DFT results

At the r2SCAN+rVV10 + harmonic transition-state theory on rescaled r2SCAN geometries and vibrations level, O interstitial migration in tetragonal TiAlN2 [I41/amd, No. 141] (at rest O takes a site of N and pushes that atom out, in the slowest direction, along [001]) (remark: not checked against measurements; most of the impurity would be trapped at vacancies, so a measured diffusivity would be lower) shows a log10 diffusivity (m²/s, T = 100 °C) of -41.1, a log10 diffusivity (m²/s, T = 400 °C) of -25.6, a log10 diffusivity (m²/s, T = 800 °C) of -18.4, an activation energy for diffusion from the Arrhenius slope at 400 °C of 2.57 eV and a base-10 logarithm of the Arrhenius prefactor for diffusion in m²/s at 400 °C of -6.3. According to RPBE + harmonic transition-state theory on rescaled r2SCAN geometries and vibrations, F interstitial migration in cubic trinickel aluminide [Pm-3m, No. 221] (remark: not checked against measurements; run without spin, though r2SCAN would give the crystal moments; most of the impurity would be trapped at vacancies, so a measured diffusivity would be lower) has a log10 diffusivity (m²/s, T = 100 °C) of -11.3, a log10 diffusivity (m²/s, T = 400 °C) of -9.2, a log10 diffusivity (m²/s, T = 800 °C) of -8.2, an activation energy for diffusion from the Arrhenius slope at 400 °C of 0.35 eV and a base-10 logarithm of the Arrhenius prefactor for diffusion in m²/s at 400 °C of -6.5. At the RPBE + harmonic transition-state theory on rescaled r2SCAN geometries and vibrations level, an excess oxygen atom in a-W36Si14N50 (averaged over cells, tunneling neglected) (remark: not checked against measurements; for H in metallic glasses such barriers are mostly above the measured ones; a learned potential made the glass; may be off by several orders of magnitude) shows a log₁₀[D(25 °C)/(m²/s)] of -63.3, a log₁₀[D(100 °C)/(m²/s)] of -51.8 and a log₁₀[D(400 °C)/(m²/s)] of -31.6. At the r2SCAN+rVV10 + harmonic transition-state theory on rescaled r2SCAN geometries and vibrations level, H migration by the interstitial mechanism in Au [Fm-3m] (no tunneling) (remark: the same calculation in r2SCAN missed its lab check on activation energies) shows a log10 diffusivity (m²/s, T = 100 °C) of -8.2, a log10 diffusivity (m²/s, T = 400 °C) of -7.6, a log10 diffusivity (m²/s, T = 800 °C) of -7.4, an activation energy for diffusion from the Arrhenius slope at 400 °C of 0.09 eV and a base-10 logarithm of the Arrhenius prefactor for diffusion in m²/s at 400 °C of -6.9. At the r2SCAN + harmonic transition-state theory level, an excess fluorine atom in a-TaN (averaged over cells, tunneling neglected) (remark: not checked against measurements; an unconverged hop may be higher; leaves out a cell with no converged saddle; for H in metallic glasses such barriers are mostly above the measured ones; a learned potential made the glass; may be off by several orders of magnitude) shows a log₁₀[D(25 °C)/(m²/s)] of -55.7, a log₁₀[D(100 °C)/(m²/s)] of -45.8 and a log₁₀[D(400 °C)/(m²/s)] of -28.4. At the r2SCAN+rVV10 + harmonic transition-state theory on rescaled r2SCAN geometries and vibrations level, O interstitial migration in cubic ruthenium aluminide [Pm-3m, No. 221] (remark: not checked against measurements) shows a log10 diffusivity (m²/s, T = 100 °C) of -30.3, a log10 diffusivity (m²/s, T = 400 °C) of -19.6, a log10 diffusivity (m²/s, T = 800 °C) of -14.6, an activation energy for diffusion from the Arrhenius slope at 400 °C of 1.78 eV and a base-10 logarithm of the Arrhenius prefactor for diffusion in m²/s at 400 °C of -6.2. According to RPBE + harmonic transition-state theory, N interstitial migration in cubic iron [Im-3m, No. 229] (FM spin configuration) (remark: this method missed its lab check on diffusivities) has a log10 diffusivity (m²/s, T = 100 °C) of -17.4, a log10 diffusivity (m²/s, T = 400 °C) of -12.8, a log10 diffusivity (m²/s, T = 800 °C) of -10.6, an activation energy for diffusion from the Arrhenius slope at 400 °C of 0.77 eV and a base-10 logarithm of the Arrhenius prefactor for diffusion in m²/s at 400 °C of -7.0. According to RPBE + harmonic transition-state theory on rescaled r2SCAN geometries and vibrations, N migration by the interstitial mechanism in RhSi [Pnma] (in the fastest direction, along [010]) (remark: not checked against measurements) has a log10 diffusivity (m²/s, T = 100 °C) of -17.4, a log10 diffusivity (m²/s, T = 400 °C) of -12.5, a log10 diffusivity (m²/s, T = 800 °C) of -10.2, an activation energy for diffusion from the Arrhenius slope at 400 °C of 0.81 eV and a base-10 logarithm of the Arrhenius prefactor for diffusion in m²/s at 400 °C of -6.4. According to r2SCAN + harmonic transition-state theory, H interstitial migration in cubic RuTi [Pm-3m, No. 221] (quantum tunnelling not included) (remark: not checked against measurements) has a log10 diffusivity (m²/s, T = 100 °C) of -11.6, a log10 diffusivity (m²/s, T = 400 °C) of -9.4, a log10 diffusivity (m²/s, T = 800 °C) of -8.4, an activation energy for diffusion from the Arrhenius slope at 400 °C of 0.37 eV and a base-10 logarithm of the Arrhenius prefactor for diffusion in m²/s at 400 °C of -6.7. According to PBEsol + harmonic transition-state theory on rescaled r2SCAN geometries and vibrations, an excess hydrogen atom in a-Mo2C (averaged over cells, tunneling neglected) (remark: not checked against measurements; for H in metallic glasses such barriers are mostly above the measured ones; a learned potential made the glass; may be off by several orders of magnitude) has a log₁₀[D(25 °C)/(m²/s)] of -20.0, a log₁₀[D(100 °C)/(m²/s)] of -17.3 and a log₁₀[D(400 °C)/(m²/s)] of -12.5. According to PBEsol + harmonic transition-state theory on rescaled r2SCAN geometries and vibrations, H interstitial migration in cubic platinum [Fm-3m, No. 225] (quantum tunnelling not included) (remark: the same calculation in r2SCAN missed its lab check on activation energies; run without spin, though r2SCAN would give the crystal moments; rough, as the barrier is comparable to kT) has a log10 diffusivity (m²/s, T = 100 °C) of -8.7, a log10 diffusivity (m²/s, T = 400 °C) of -8.0, a log10 diffusivity (m²/s, T = 800 °C) of -7.6, an activation energy for diffusion from the Arrhenius slope at 400 °C of 0.12 eV and a base-10 logarithm of the Arrhenius prefactor for diffusion in m²/s at 400 °C of -7.1. According to r2SCAN+rVV10 + harmonic transition-state theory on rescaled r2SCAN geometries and vibrations, N interstitial migration in hexagonal ruthenium [P63/mmc, No. 194] (slowest diffusion direction, parallel to the (001) plane) (remark: the same calculation in r2SCAN missed its lab check on diffusivities) has a log10 diffusivity (m²/s, T = 100 °C) of -23.2, a log10 diffusivity (m²/s, T = 400 °C) of -15.6, a log10 diffusivity (m²/s, T = 800 °C) of -12.2, an activation energy for diffusion from the Arrhenius slope at 400 °C of 1.25 eV and a base-10 logarithm of the Arrhenius prefactor for diffusion in m²/s at 400 °C of -6.3. According to r2SCAN + harmonic transition-state theory, B migration by the interstitial mechanism in Cu [Fm-3m] (remark: this method missed its lab check on diffusivities; most of the impurity would be trapped at vacancies, so a measured diffusivity would be lower) has a log10 diffusivity (m²/s, T = 100 °C) of -18.4, a log10 diffusivity (m²/s, T = 400 °C) of -12.7, a log10 diffusivity (m²/s, T = 800 °C) of -10.1, an activation energy for diffusion from the Arrhenius slope at 400 °C of 0.95 eV and a base-10 logarithm of the Arrhenius prefactor for diffusion in m²/s at 400 °C of -5.6. According to r2SCAN + harmonic transition-state theory, H interstitial migration in trigonal divanadium nitride [P-31m, No. 162] (tunnelling ignored, direction of most rapid transport, along the (001) planes) (remark: not checked against measurements; reaching this path from the most stable site may cost more) has a log10 diffusivity (m²/s, T = 100 °C) of -16.1, a log10 diffusivity (m²/s, T = 400 °C) of -11.7, a log10 diffusivity (m²/s, T = 800 °C) of -9.7, an activation energy for diffusion from the Arrhenius slope at 400 °C of 0.72 eV and a base-10 logarithm of the Arrhenius prefactor for diffusion in m²/s at 400 °C of -6.3. At the r2SCAN + harmonic transition-state theory level, O migration by the interstitial mechanism in TaN [P-62m] (on the way O takes a site of N and pushes that atom out, in the fastest direction, along [001]) (remark: not checked against measurements; a lower path may have been missed) shows a log10 diffusivity (m²/s, T = 100 °C) of -72.4, a log10 diffusivity (m²/s, T = 400 °C) of -42.5, a log10 diffusivity (m²/s, T = 800 °C) of -28.6, an activation energy for diffusion from the Arrhenius slope at 400 °C of 4.98 eV and a base-10 logarithm of the Arrhenius prefactor for diffusion in m²/s at 400 °C of -5.2. At the RPBE + harmonic transition-state theory on rescaled r2SCAN geometries and vibrations level, H interstitial migration in cubic molybdenum [Im-3m, No. 229] (quantum tunnelling not included) (remark: the same calculation in r2SCAN missed its lab check on activation energies) shows a log10 diffusivity (m²/s, T = 100 °C) of -8.7, a log10 diffusivity (m²/s, T = 400 °C) of -7.8, a log10 diffusivity (m²/s, T = 800 °C) of -7.4, an activation energy for diffusion from the Arrhenius slope at 400 °C of 0.15 eV and a base-10 logarithm of the Arrhenius prefactor for diffusion in m²/s at 400 °C of -6.7. At the PBEsol + harmonic transition-state theory on rescaled r2SCAN geometries and vibrations level, N interstitial migration in tetragonal titanium aluminide [P4/mmm, No. 123] (along the fastest diffusion direction, in the (001) plane) (remark: not checked against measurements; run without spin, though r2SCAN would give the crystal moments; reaching this path from the most stable site may cost more) shows a log10 diffusivity (m²/s, T = 100 °C) of -36.2, a log10 diffusivity (m²/s, T = 400 °C) of -22.8, a log10 diffusivity (m²/s, T = 800 °C) of -16.6, an activation energy for diffusion from the Arrhenius slope at 400 °C of 2.22 eV and a base-10 logarithm of the Arrhenius prefactor for diffusion in m²/s at 400 °C of -6.2. At the r2SCAN + harmonic transition-state theory level, C interstitial migration in cubic nickel monoaluminide [Pm-3m, No. 221] (remark: not checked against measurements) shows a log10 diffusivity (m²/s, T = 100 °C) of -12.0, a log10 diffusivity (m²/s, T = 400 °C) of -9.6, a log10 diffusivity (m²/s, T = 800 °C) of -8.5, an activation energy for diffusion from the Arrhenius slope at 400 °C of 0.39 eV and a base-10 logarithm of the Arrhenius prefactor for diffusion in m²/s at 400 °C of -6.7. According to PBEsol + harmonic transition-state theory on rescaled r2SCAN geometries and vibrations, an excess nitrogen atom in a-Ti37Al27C36 (averaged over cells, tunneling neglected) (remark: not checked against measurements; the glass itself settled at a site, which makes this unsure; for H in metallic glasses such barriers are mostly above the measured ones; a learned potential made the glass; may be off by several orders of magnitude) has a log₁₀[D(25 °C)/(m²/s)] of -34.9, a log₁₀[D(100 °C)/(m²/s)] of -29.2 and a log₁₀[D(400 °C)/(m²/s)] of -19.1. According to r2SCAN + harmonic transition-state theory, F interstitial migration in orthorhombic titanium monosilicide [Pnma, No. 62] (in the direction of most rapid transport, [010]) (remark: not checked against measurements; most of the impurity would be trapped at vacancies, so a measured diffusivity would be lower) has a log10 diffusivity (m²/s, T = 100 °C) of -17.1, a log10 diffusivity (m²/s, T = 400 °C) of -12.3, a log10 diffusivity (m²/s, T = 800 °C) of -10.1, an activation energy for diffusion from the Arrhenius slope at 400 °C of 0.79 eV and a base-10 logarithm of the Arrhenius prefactor for diffusion in m²/s at 400 °C of -6.3. According to r2SCAN + harmonic transition-state theory, N interstitial migration in tetragonal copper dialuminide [I4/mcm, No. 140] (in the direction of most rapid transport, [001]) (remark: not checked against measurements) has a log10 diffusivity (m²/s, T = 100 °C) of -29.7, a log10 diffusivity (m²/s, T = 400 °C) of -19.0, a log10 diffusivity (m²/s, T = 800 °C) of -14.0, an activation energy for diffusion from the Arrhenius slope at 400 °C of 1.78 eV and a base-10 logarithm of the Arrhenius prefactor for diffusion in m²/s at 400 °C of -5.7. At the RPBE + harmonic transition-state theory on rescaled r2SCAN geometries and vibrations level, an extra Cl atom in amorphous Ta4N5 (mean over cells, no tunneling) (remark: not checked against measurements; a most stable site has a host atom moved to another place, and a lower one may have been missed; the glass itself settled at a site, which makes this unsure; an unconverged hop may be higher; leaves out a cell with no converged saddle; for H in metallic glasses such barriers are mostly above the measured ones; a learned potential made the glass; may be off by several orders of magnitude) shows a log₁₀[D(25 °C)/(m²/s)] of -61.8, a log₁₀[D(100 °C)/(m²/s)] of -50.7 and a log₁₀[D(400 °C)/(m²/s)] of -31.1. According to r2SCAN + harmonic transition-state theory, H interstitial migration in cubic Mo3Al [Pm-3n, No. 223] (quantum tunnelling not included) (remark: not checked against measurements) has a log10 diffusivity (m²/s, T = 100 °C) of -11.3, a log10 diffusivity (m²/s, T = 400 °C) of -9.3, a log10 diffusivity (m²/s, T = 800 °C) of -8.4, an activation energy for diffusion from the Arrhenius slope at 400 °C of 0.33 eV and a base-10 logarithm of the Arrhenius prefactor for diffusion in m²/s at 400 °C of -6.8. According to PBEsol + harmonic transition-state theory on rescaled r2SCAN geometries and vibrations, H interstitial migration in trigonal ditungsten carbide [P-31m, No. 162] (tunnelling ignored, direction of most rapid transport, along the (001) planes) (remark: not checked against measurements; most of the impurity would be trapped at vacancies, so a measured diffusivity would be lower; reaching this path from the most stable site may cost more) has a log10 diffusivity (m²/s, T = 100 °C) of -13.7, a log10 diffusivity (m²/s, T = 400 °C) of -10.7, a log10 diffusivity (m²/s, T = 800 °C) of -9.3, an activation energy for diffusion from the Arrhenius slope at 400 °C of 0.49 eV and a base-10 logarithm of the Arrhenius prefactor for diffusion in m²/s at 400 °C of -7.0. According to r2SCAN+rVV10 + harmonic transition-state theory on rescaled r2SCAN geometries and vibrations, C interstitial migration in cubic cobalt monosilicide [P213, No. 198] (remark: not checked against measurements; most of the impurity would be trapped at vacancies, so a measured diffusivity would be lower) has a log10 diffusivity (m²/s, T = 100 °C) of -14.9, a log10 diffusivity (m²/s, T = 400 °C) of -11.2, a log10 diffusivity (m²/s, T = 800 °C) of -9.5, an activation energy for diffusion from the Arrhenius slope at 400 °C of 0.61 eV and a base-10 logarithm of the Arrhenius prefactor for diffusion in m²/s at 400 °C of -6.6. At the r2SCAN + harmonic transition-state theory level, H interstitial migration in cubic hafnium nitride [Fm-3m, No. 225] (quantum tunnelling not included) (remark: not checked against measurements) shows a log10 diffusivity (m²/s, T = 100 °C) of -25.6, a log10 diffusivity (m²/s, T = 400 °C) of -16.8, a log10 diffusivity (m²/s, T = 800 °C) of -12.7, an activation energy for diffusion from the Arrhenius slope at 400 °C of 1.47 eV and a base-10 logarithm of the Arrhenius prefactor for diffusion in m²/s at 400 °C of -5.8. At the r2SCAN + harmonic transition-state theory level, H migration by the interstitial mechanism in ScAl [Pm-3m] (no tunneling) (remark: not checked against measurements) shows a log10 diffusivity (m²/s, T = 100 °C) of -10.3, a log10 diffusivity (m²/s, T = 400 °C) of -8.4, a log10 diffusivity (m²/s, T = 800 °C) of -7.6, an activation energy for diffusion from the Arrhenius slope at 400 °C of 0.31 eV and a base-10 logarithm of the Arrhenius prefactor for diffusion in m²/s at 400 °C of -6.1. According to PBEsol + harmonic transition-state theory on rescaled r2SCAN geometries and vibrations, an extra O atom in amorphous Mo2C (mean over cells, no tunneling) (remark: not checked against measurements; for H in metallic glasses such barriers are mostly above the measured ones; a learned potential made the glass; may be off by several orders of magnitude) has a log₁₀[D(25 °C)/(m²/s)] of -48.2, a log₁₀[D(100 °C)/(m²/s)] of -39.8 and a log₁₀[D(400 °C)/(m²/s)] of -25.1. At the r2SCAN + harmonic transition-state theory level, an excess carbon atom in a-Ta36Si14N50 (averaged over cells, tunneling neglected) (remark: not checked against measurements; the glass itself settled at a site, which makes this unsure; mostly host atoms move at a saddle, so the prefactor is poor; for H in metallic glasses such barriers are mostly above the measured ones; a learned potential made the glass; may be off by several orders of magnitude) shows a log₁₀[D(25 °C)/(m²/s)] of -55.4, a log₁₀[D(100 °C)/(m²/s)] of -45.6 and a log₁₀[D(400 °C)/(m²/s)] of -28.2. At the PBEsol + harmonic transition-state theory on rescaled r2SCAN geometries and vibrations level, an excess oxygen atom in a-Ru50Ta50 (averaged over cells, tunneling neglected) (remark: not checked against measurements; for H in metallic glasses such barriers are mostly above the measured ones; a learned potential made the glass; may be off by several orders of magnitude) shows a log₁₀[D(25 °C)/(m²/s)] of -34.0, a log₁₀[D(100 °C)/(m²/s)] of -28.5 and a log₁₀[D(400 °C)/(m²/s)] of -18.7. At the RPBE + harmonic transition-state theory on rescaled r2SCAN geometries and vibrations level, B interstitial migration in cubic titanium carbide [Fm-3m, No. 225] (remark: not checked against measurements; most of the impurity would be trapped at vacancies, so a measured diffusivity would be lower) shows a log10 diffusivity (m²/s, T = 100 °C) of -24.1, a log10 diffusivity (m²/s, T = 400 °C) of -16.1, a log10 diffusivity (m²/s, T = 800 °C) of -12.5, an activation energy for diffusion from the Arrhenius slope at 400 °C of 1.31 eV and a base-10 logarithm of the Arrhenius prefactor for diffusion in m²/s at 400 °C of -6.3. At the PBEsol + harmonic transition-state theory on rescaled r2SCAN geometries and vibrations level, Br interstitial migration in cubic iridium [Fm-3m, No. 225] (remark: not checked against measurements; the small cell strains the interstitial, raising its energy; the small cell strains the saddle, raising its energy; most of the impurity would be trapped at vacancies, so a measured diffusivity would be lower) shows a log10 diffusivity (m²/s, T = 100 °C) of -23.1, a log10 diffusivity (m²/s, T = 400 °C) of -15.4, a log10 diffusivity (m²/s, T = 800 °C) of -11.9, an activation energy for diffusion from the Arrhenius slope at 400 °C of 1.28 eV and a base-10 logarithm of the Arrhenius prefactor for diffusion in m²/s at 400 °C of -5.9.